Ag4BiIn3(SeO4)8 (C2/m, No. 12) by r2SCANh -> calculated Eg (with SOC) 2.76 eV, density 4.93 g/cm^3, energy above the lowest-energy combination of other phases 9 meV per atom